Task: estimate the DFT (r2SCAN) result for MnPt2Cu [I4/mmm].
Answer: mean Bader basin volume (Mn) 9.7 Å³, mean Bader basin volume (Pt) 18.0 Å³ and mean Bader basin volume (Cu) 10.6 Å³